Q: What does DFT-r2SCAN give for Y4NiGe8 (Pmm2)?
A: The volume is 20.2 Å³ per atom.

Q: What does DFT-r2SCAN give for hafnium gallium nitride (Hf2GaN) (P63/mmc)?
A: The formation energy is -1.22 eV per atom.

Task: estimate the DFT-r2SCAN result for Zr4IrGa intermetallic (I422).
Answer: volume 20.1 Å³ per atom

Q: What does r2SCAN+rVV10 give for tantalum telluride (TaTe4) (P4/mcc)?
A: The magnetic moment is 0.00 μB per atom.

Task: estimate the DFT-r2SCAN result for scandium zirconium nitride (Sc2ZrN3) (Immm).
Answer: density 5.33 g/cm³, energy above competing phases -1 meV/atom, cohesive energy 6.83 eV/atom and states at Fermi level 0.19 per eV per atom

Q: What does DFT-HSE06 give for Mg2ZnSeS2 (Cmc21)?
A: The computed least direct gap is 3.81 eV.

Task: estimate the r2SCAN+U result for magnesium titanium vanadium oxide (MgTiVO4) (Imma).
Answer: volume 10.9 Å³ per atom

Task: estimate the r2SCAN+rVV10 result for CsPt2S3 (R-3m).
Answer: bulk modulus 39 GPa